{"formula": "InAl3N4(11-20) slab", "sg": "P3m1", "case": "4.8 Å slab", "xc": "r²SCAN", "surface energy [J m⁻²]": 2.03}
{"formula": "VMoC", "sg": "I-4m2", "xc": "PET-OMAD-S (machine-learned potential)", "bulk elastic modulus [GPa]": 195}
{"formula": "WCu5", "sg": "P6322", "case": "point defect Nb_W, 25% Nb substitution", "xc": "GGA-PBEsol", "unit cell dimension a [Å]": 4.464, "cell length c [Å]": 8.551, "⟨d⟩ from the doped site to its 12 NNs [Å]": 2.609, "volume change per atom [%]": 0.694}
{"formula": "TaV(100) slab", "sg": "P21/m", "case": "5.5 Å slab", "xc": "RPBE", "near-Fermi-level density of states (DOS, window half-width ≈ 0.2 eV) [states/eV per atom]": 1.396}